DFT results

F_i in a-Ga-Zn-O (Ga:Zn = 1:2) (net charge -1, threefold-coordinated fluoride, F–Ga distance 1.92 Å, F–Zn distances 2.25 and 2.31 Å) was studied in DFT-r2SCAN (remark: a learned potential made the glass), where its highest local vibrational mode frequency of the defect (harmonic, frozen host) equals 398 cm⁻¹ and its net Bader charge of that fluorine atom equals -0.80 e.
The etch step (*NH)2(*O)Si(OH) + HF(g) → (*NH)2(*O)SiF + H2O(g) (HF replacing OH) on a-Si<sub>2</sub>N<sub>2</sub>O (1.7 NH<sub>2</sub> nm⁻², 3.4 OH nm⁻², 3.4 NH nm⁻²) (fourfold-coordinated Si, initially 1.62/1.66 Å from its O neighbors and 1.70/1.73 Å from its N neighbors, 1.62 Å bond dissociates, 1.18 nm² simulation cell) was studied in transition-state theory on rev-vdW-DF2//r²SCAN+rVV10 (remark: r2SCAN+rVV10 missed its lab check on barriers; its edge-sharing tetrahedra may be unusually reactive; one patch of a glass that a learned potential made; one site of one small amorphous model; the surface is metastable, as it has a lower form), where its common logarithm of the rate coefficient in s⁻¹ for crossing the barrier from the adsorbed state at 25 °C equals -11.9, its common logarithm of the rate coefficient in s⁻¹ for crossing the barrier from the adsorbed state at 250 °C equals -1.5 and its common logarithm of the rate coefficient in s⁻¹ for crossing the barrier from the adsorbed state at 600 °C equals 4.1.
Within r²SCAN with HSE06 band edges, a P atom occupying an As lattice site (P<sub>As</sub>) in cubic ordered In<sub>0.25</sub>Al<sub>0.75</sub>As [P-43m, #215] (chemically ordered alloy, growth conditions giving the lowest formation energy, Δμ(P) = -0.24 eV, Δμ(As) = 0 eV with respect to elemental P and As) (remark: not checked against measurements) is found to have a formation energy at the VBM for charge state 0 of 0.11 eV and a defect formation energy at mid-gap of 0.11 eV.
Within DFT-r2SCAN, an H atom (of a hydroxyl; nearest O at 0.972 and 2.93 Å; its O has Zn at 1.98 Å (which has 4 O), Zn at 1.98 Å (4 O), Zn at 2.15 Å (5 O)) at interstitial H (charge -1; as a hydroxyl; nearest metals Zn at 2.4 Å, Zn at 2.5 Å, Zn at 2.5 Å, Zn at 2.8 Å and Zn at 3.1 Å) in amorphous Ga-Zn oxide (Ga:Zn = 1:5) (remark: such values missed their lab check, which had only other elements; a learned potential made the glass; it may ionize in a larger cell; metals trap two of the electrons, and in HSE06 such forms are almost never as stable as charge +1) is found to have a NQCC C_Q for ²H of 0.282 MHz and a quadrupolar asymmetry parameter η<sub>Q</sub> of 0.03.